Computed values

crystal; symmetry; method; result
La2PdPtGe5As; P4mm; r2SCAN; "ρ 8.27 g cm⁻³; formation energy with respect to competing phases 106 meV atom⁻¹; crystal binding energy relative to isolated atoms 4.75 eV/atom; DOS at the Fermi level 0.21 per eV per atom"
ReOF2; Cc; r2SCAN; "maximum magnetic moment on an individual atom 0.90 μB; volume magnetization μ0M 0.00 T; energy by which FM order is favored over the best competing order -194 meV per magnetic atom"
YZrBO5; C2/c; PBE; magnetic moment per atom 0.00 μB/atom
cubic Tl2SiF6; -; HSE06; cell volume per atom 17.9 Å^3/atom
(H2O2)(Cl2)2; P2_1/c; r2SCAN+D3; cell volume per atom 18.6 Å^3/atom
Ca2TiSnO6; R3; r2SCAN; magnetic moment per atom 0.00 μB/atom
CoMnSi2N4; P222_1; r2SCAN; cell volume per atom 10.3 Å^3/atom
Na2AuBO4; P4_2/m; r2SCAN; "ρ 5.72 g cm⁻³; formation energy with respect to competing phases 107 meV atom⁻¹; crystal binding energy relative to isolated atoms 4.45 eV/atom"